[PBEsol] AuCoS2 (P6_3/mmc): K_0 = 126 GPa